Within vdW-DF2, SnSi₇C₈ in F4̄3m is found to have a Poisson's ratio (Hill) of 0.146, an empirically estimated Vickers hardness of 24.39 GPa, a longitudinal wave velocity of the polycrystalline aggregate of 10.28 km/s, a transverse elastic wave velocity in the polycrystal of 6.622 km/s and a Debye temperature (elastic) of 956.4 K.
Within DFT-PBEsol, AlGaCuZr in Pmmm is found to have a Poisson's ratio (Hill) of 0.246, a longitudinal wave velocity of the polycrystalline aggregate of 5.810 km/s, a transverse elastic wave velocity in the polycrystal of 3.371 km/s and a Debye temperature (elastic) of 444.0 K.
Within DFT (r2SCAN), half-Heusler IrTiSb in F4̄3m is found to have a Poisson's ratio (Hill) of 0.318, a longitudinal wave velocity of the polycrystalline aggregate of 5.084 km/s, a transverse elastic wave velocity in the polycrystal of 2.628 km/s and a Debye temperature (elastic) of 326.7 K.
Within hybrid DFT (HSE06), Au₇Pd in Fm3̄m is found to have a Poisson's ratio (Hill) of 0.434, a longitudinal wave velocity of the polycrystalline aggregate of 3.124 km/s, a transverse elastic wave velocity in the polycrystal of 1.064 km/s and a Debye temperature (elastic) of 139.5 K.
Within PET-OMAD-S (machine-learned potential), Zr₃As₄ in I4̄3d is found to have a Poisson's ratio (Hill) of 0.287, a longitudinal wave velocity of the polycrystalline aggregate of 5.302 km/s, a transverse elastic wave velocity in the polycrystal of 2.900 km/s and a Debye temperature (elastic) of 361.4 K.
Within DFT-PBEsol, AlCuAg₂ in Pmmm is found to have a Poisson's ratio (Hill) of 0.383, a longitudinal wave velocity of the polycrystalline aggregate of 4.430 km/s, a transverse elastic wave velocity in the polycrystal of 1.927 km/s and a Debye temperature (elastic) of 263.4 K.
Within DFT-PBEsol, LaInSiSn in Pmmm is found to have a Poisson's ratio (Hill) of 0.270, a longitudinal wave velocity of the polycrystalline aggregate of 4.122 km/s, a transverse elastic wave velocity in the polycrystal of 2.313 km/s and a Debye temperature (elastic) of 266.0 K.
Within DFT-PBEsol, NiCa₄ in Pm3̄m is found to have a Poisson's ratio (Hill) of 0.252, a longitudinal wave velocity of the polycrystalline aggregate of 4.644 km/s, a transverse elastic wave velocity in the polycrystal of 2.675 km/s and a Debye temperature (elastic) of 275.2 K.
MgGaNiRu in Pmmm was studied in DFT-PBEsol, where its Poisson's ratio (Hill) equals 0.273, its longitudinal wave velocity of the polycrystalline aggregate equals 5.850 km/s, its transverse elastic wave velocity in the polycrystal equals 3.268 km/s and its Debye temperature (elastic) equals 458.1 K.
GaRe₃ in Fm3̄m was studied in DFT (LDA), where its Poisson's ratio (Hill) equals 0.394, its longitudinal wave velocity of the polycrystalline aggregate equals 4.837 km/s, its transverse elastic wave velocity in the polycrystal equals 2.020 km/s and its Debye temperature (elastic) equals 281.2 K.
Within DFT (r2SCAN), TiN in Pm-3m is found to have a Poisson's ratio (Hill) of 0.323, a longitudinal wave velocity of the polycrystalline aggregate of 8.755 km/s, a transverse elastic wave velocity in the polycrystal of 4.474 km/s and a Debye temperature (elastic) of 658.9 K. Experiment gives TiN (B1, Fm-3m) a Debye temperature of 636 K (calorimetric, computed per mole of metal atoms, not per mole of all atoms, low-temperature specific heat). Experiment gives TiN (Fm-3m) a Poisson's ratio of 0.25, a longitudinal speed of sound of 9.4 km/s (Brillouin scattering) and a transverse speed of sound of 5.72 km/s (Brillouin scattering).
InAuZr in F4̄3m was studied in DFT (r2SCAN), where its Poisson's ratio (Hill) equals 0.297, its longitudinal wave velocity of the polycrystalline aggregate equals 4.418 km/s, its transverse elastic wave velocity in the polycrystal equals 2.372 km/s and its Debye temperature (elastic) equals 279.0 K.
Within DFT (r2SCAN), AlRhRuHf in F4̄3m is found to have a Poisson's ratio (Hill) of 0.268, a longitudinal wave velocity of the polycrystalline aggregate of 5.775 km/s, a transverse elastic wave velocity in the polycrystal of 3.253 km/s and a Debye temperature (elastic) of 436.1 K.
BaFeRuO6 in P312 was studied in DFT-PBEsol (remark: doubtful), where its Poisson's ratio (Hill) equals 0.330, its longitudinal wave velocity of the polycrystalline aggregate equals 5.454 km/s, its transverse elastic wave velocity in the polycrystal equals 2.750 km/s and its Debye temperature (elastic) equals 382.9 K.
AgCuMo₆ in Pm3̄ was studied in DFT-PBEsol, where its Poisson's ratio (Hill) equals 0.336, its longitudinal wave velocity of the polycrystalline aggregate equals 5.975 km/s, its transverse elastic wave velocity in the polycrystal equals 2.973 km/s and its Debye temperature (elastic) equals 403.3 K.
Within DFT-PBEsol, KRbO in F4̄3m is found to have a Poisson's ratio (Hill) of 0.343, a longitudinal wave velocity of the polycrystalline aggregate of 3.555 km/s, a transverse elastic wave velocity in the polycrystal of 1.739 km/s and a Debye temperature (elastic) of 203.7 K.